DFT-r2SCAN run on Si impurity at the Σ9 (114)[1-10] symmetric tilt grain boundary in face-centered cubic Rh, solute coverage of one atom per 1.23 nm² (remark: this method missed its lab check) finished: segregation energy from a substitutional site in bulk Rh (negative if bound) (most stable site) = -0.41 eV